DFT results

With B2GP-PLYP-D3(BJ)//ωB97X-D3(BJ), we obtain for the SnH(OH)2⁻ + OH channel of dissociative attachment to SnH(OH)3 in the gas phase (remark: not checked against measurements) a thermochemical threshold energy at 0 K of 1.51 eV.
Calculations on the gas-phase dissociative ionization e⁻ + CuCl(NCMe) → Cu(NCMe) + Cl⁺ + 2 e⁻ (NCMe: acetonitrile) with CCSD(T)//ωB97X-D3(BJ) (remark: not checked against measurements) yield a thermochemical threshold energy at 0 K of 18.09 eV.